[r2SCAN] cobalt disilicide (CoSi2) [Fm-3m], cleavage along a (111) plane doped with As at Si sites, fluorite-type structure, 2.05 As per nm² or 1 per 4 primitive cells of the plane, neutral cell, cut between atomic planes 1.53 Å apart, with Si outermost on both sides (remark: not checked against measurements): relaxed ΔW_sep per As atom (bulk-to-surface E_seg, negative if embrittling) = -1.41 eV, relative change in relaxed work of separation with respect to the pure crystal = -13.8 %, relaxed work of separation W_sep (both surfaces combined) = 2.89 J/m²